With r²SCAN+rVV10, we obtain for W₂MoTe₂S₄ (P3m1) a formation enthalpy of -0.62 eV per atom.